First-principles data

| formula | functional | E_form [eV/atom] |
|---|---|---|
| sillenite-type Bi₁₂TiO₂₀ | revTPSS | -1.41 |